## Al-doped rutile TiO2 with 2 Al replacing Ti and 1 O vacancy per 16 formula units, min-energy config. found, (101) film, 50% of full strain to MoO2 lattice, SG P1, ideal rutile axes
PBEsol on r2SCAN+rVV10 geometries results
remark: not checked against measurements; the rutile cell can't hold a distortion that may lower it; for one orientation of the dopants
a-axis Born effective charge averaged over the Al atoms: 3.86 e
bb component of the Born effective charge tensor averaged over Al sites: 3.94 e
Born effective charge along c averaged over all Al ions: 3.51 e
a-axis Born effective charge averaged over the Ti atoms: 5.17 e
bb component of the Born effective charge tensor averaged over Ti sites: 5.35 e
Born effective charge along c averaged over all Ti ions: 6.99 e

## Ruddlesden-Popper Sr3Ti2O7 with 2 Al for Ti and 1 O vacancy in 2 formula units, lowest arrangement found, stress-free, space group Cmmm, the ideal Ruddlesden-Popper cell's axes a ≤ b
PBEsol on r2SCAN+rVV10 geometries results
remark: not checked against measurements
a-axis Born effective charge averaged over the Al atoms: 3.92 e
bb component of the Born effective charge tensor averaged over Al sites: 3.92 e
Born effective charge along c averaged over all Al ions: 2.04 e
a-axis Born effective charge averaged over the O atoms: -2.51 e
bb component of the Born effective charge tensor averaged over O sites: -2.51 e
Born effective charge along c averaged over all O ions: -2.49 e

## (Al, F) co-substituted perovskite SrTiO3 (1 Al on Ti sites and 1 F on O sites per 8 formula units), lowest-energy configuration found, zero stress, space group P1, pseudocubic axes with a ≤ b ≤ c
PBEsol on r2SCAN+rVV10 geometries results
remark: not checked against measurements; its symmetry isn't settled
a-axis Born effective charge averaged over the Al atoms: 4.14 e
bb component of the Born effective charge tensor averaged over Al sites: 4.14 e
Born effective charge along c averaged over all Al ions: 3.41 e
a-axis Born effective charge averaged over the O atoms: -3.10 e
bb component of the Born effective charge tensor averaged over O sites: -3.10 e
Born effective charge along c averaged over all O ions: -2.97 e

## rutile TiO2 with 2 Al for Ti and 1 O vacancy in 16 formula units, lowest arrangement found, (110) film at -2% biaxial strain, space group Fmm2, the ideal rutile cell's axes a ≤ b
PBEsol on r2SCAN+rVV10 geometries results
remark: not checked against measurements; the rutile cell can't hold a distortion that may lower it; for one orientation of the dopants
a-axis Born effective charge averaged over the Al atoms: 3.89 e
bb component of the Born effective charge tensor averaged over Al sites: 3.89 e
Born effective charge along c averaged over all Al ions: 3.43 e
a-axis Born effective charge averaged over the Ti atoms: 5.33 e
bb component of the Born effective charge tensor averaged over Ti sites: 5.33 e
Born effective charge along c averaged over all Ti ions: 6.94 e

## anatase-type TiO2 with Ti-site co-doping by 1 Al and 1 V per 16 formula units, minimum-energy configuration among those examined, symmetry P1, at zero applied stress, ideal anatase axes ordered a ≤ b
PBEsol on r2SCAN+rVV10 geometries results
remark: not checked against measurements
a-axis Born effective charge averaged over the Al atoms: 3.64 e
bb component of the Born effective charge tensor averaged over Al sites: 3.53 e
Born effective charge along c averaged over all Al ions: 3.69 e
a-axis Born effective charge averaged over the O atoms: -3.15 e
bb component of the Born effective charge tensor averaged over O sites: -3.11 e
Born effective charge along c averaged over all O ions: -2.79 e

## Al-doped rutile TiO2 with 1 Al replacing Ti and 1 interstitial H per 8 formula units, most stable configuration considered, (110) epilayer with 0% biaxial strain, P1 symmetry, undistorted rutile axes ordered so that a ≤ b
PBEsol on r2SCAN+rVV10 geometries results
remark: not checked against measurements
a-axis Born effective charge averaged over the Al atoms: 3.59 e
bb component of the Born effective charge tensor averaged over Al sites: 3.53 e
Born effective charge along c averaged over all Al ions: 3.88 e
a-axis Born effective charge averaged over the Ti atoms: 5.72 e
bb component of the Born effective charge tensor averaged over Ti sites: 5.89 e
Born effective charge along c averaged over all Ti ions: 6.93 e